Hf2SeTe3 (space group P3m1, no. 156) by optB88-vdW -> ΔH_f -0.85 eV/atom